Computed values

amorphous InGaZnO$_4$ cooled from the melt at 3 K/ps, O atom (bonded to 1 Ga and 2 Zn; 3.61 Å from the defect) at an O vacancy holding one H (charge +1; as H on metal; the missing O was bonded to 2 In and 2 Zn; nearest metals Zn at 1.9 Å, In at 2.0 Å, Zn at 2.3 Å, In at 2.4 Å and Ga at 3.4 Å)
functional: r²SCAN
remark: not checked against measurements; a learned potential made the glass; without the cell's charged background, about 0.2 eV higher per unit of positive charge; with the core hole its sign may differ
initial-state O 1s binding-energy shift (relative to its element's mean in the defect-free film): -0.23 eV
initial-state O 1s binding-energy shift (relative to the same atom without the defect): 0.00 eV